formula, space group, functional, result, expt.
NaZnN, P63mc, r2SCAN, crystallographic density Dx 3.97 g/cm^3; cohesive energy (E_coh) 2.54 eV atom⁻¹; total density of states (TDOS) at EF 0.018 per eV per atom, -
SrAuTeF, P4/nmm, r2SCAN, crystallographic density Dx 8.01 g/cm^3; formation energy with respect to competing phases 103 meV/atom; cohesive energy (E_coh) 4.12 eV atom⁻¹, -
LiNiO2, Pmmn, r2SCAN+U, crystallographic density Dx 4.85 g/cm^3; formation energy with respect to competing phases 8 meV/atom, LiNiO2 (R-3m): density 4.8 g/cm³
BaSnS₃, C222₁, r2SCAN+rVV10, crystallographic density Dx 4.09 g/cm^3; cohesive energy (E_coh) 4.29 eV atom⁻¹, BaSnS3 (monoclinic): density 4.14 g/cm³ (experimental)